{"compound": "Nd3WO6(BO3)", "space_group": "P63", "method": "r²SCAN", "largest longitudinal e [C/m²]": 0.74, "largest longitudinal d [pC/N]": 4.2, "largest shear d [pC/N]": 8.6, "size of hydrostatic d [pC/N]": 4.0, "largest longitudinal g [mV m/N]": 30.9, "largest thickness coupling k2 [%]": 1.9}